Computed values

With rev-vdW-DF2, we obtain for parallel-stacked bilayer WSi2N4 (AbBcBbA BcCaCcB) (notation starts at the bottom, capitals mark anions, charge added by symmetric dual gating, carriers thermalized at 300 K, structure kept fixed) (remark: not checked against measurements) a share of the carriers on layer 1 from the bottom with 3×10¹³ holes per cm² of 0.60, a share of the carriers on layer 2 from the bottom with 3×10¹³ holes per cm² of 0.40, a share of the carriers on layer 1 from the bottom with 1×10¹³ holes per cm² of 0.74, a share of the carriers on layer 2 from the bottom with 1×10¹³ holes per cm² of 0.26, a share of the carriers on layer 1 from the bottom with 0.3×10¹³ holes per cm² of 0.87 and a share of the carriers on layer 2 from the bottom with 0.3×10¹³ holes per cm² of 0.13.
With rev-vdW-DF2, we obtain for 2L MoSSe (SMoSe–SeMoS, AbA BcB stacking) (notation starts at the bottom, capitals mark anions, charge added by symmetric dual gating, carriers thermalized at 300 K, structure kept fixed) (remark: not checked against measurements) a share of the carriers on layer 1 from the bottom with 3×10¹³ holes per cm² of 0.46, a share of the carriers on layer 2 from the bottom with 3×10¹³ holes per cm² of 0.54, a share of the carriers on layer 1 from the bottom with 1×10¹³ holes per cm² of 0.45, a share of the carriers on layer 2 from the bottom with 1×10¹³ holes per cm² of 0.55, a share of the carriers on layer 1 from the bottom with 0.3×10¹³ holes per cm² of 0.45 and a share of the carriers on layer 2 from the bottom with 0.3×10¹³ holes per cm² of 0.55.
Calculations on a 3-layer MoSe2 nanosheet with AbA CaC AbA interlayer registry (notation starts at the bottom, capitals mark anions, charge added by symmetric dual gating, carriers thermalized at 300 K, structure kept fixed) with rev-vdW-DF2 (remark: not checked against measurements) yield a share of the carriers on layer 1 from the bottom with 3×10¹³ holes per cm² of 0.25, a share of the carriers on layer 2 from the bottom with 3×10¹³ holes per cm² of 0.50, a share of the carriers on layer 3 from the bottom with 3×10¹³ holes per cm² of 0.25, a share of the carriers on layer 1 from the bottom with 1×10¹³ holes per cm² of 0.22, a share of the carriers on layer 2 from the bottom with 1×10¹³ holes per cm² of 0.55 and a share of the carriers on layer 3 from the bottom with 1×10¹³ holes per cm² of 0.22.
With r2SCAN+rVV10, we obtain for an R-stacked MoSe2(top)/WSe2(bottom) bilayer in the AbA BcB registry (planes listed from the bottom, A/B/C for anions, layers strained to share one in-plane unit cell, doped via symmetric top and back gates, Fermi-Dirac smearing of 300 K, atomic coordinates frozen) (remark: not checked against measurements) a share of the carriers on layer 1 from the bottom with 3×10¹³ holes per cm² of 0.55, a share of the carriers on layer 2 from the bottom with 3×10¹³ holes per cm² of 0.45, a share of the carriers on layer 1 from the bottom with 1×10¹³ holes per cm² of 0.56, a share of the carriers on layer 2 from the bottom with 1×10¹³ holes per cm² of 0.44, a share of the carriers on layer 1 from the bottom with 0.3×10¹³ holes per cm² of 0.56 and a share of the carriers on layer 2 from the bottom with 0.3×10¹³ holes per cm² of 0.44.